First-principles data

Task: estimate the DFT (PBE) result for the scandium indium aluminum oxide ScIn2AlO6 (space group R3, rhombohedral).
Answer: mean electron effective mass 0.32 m_e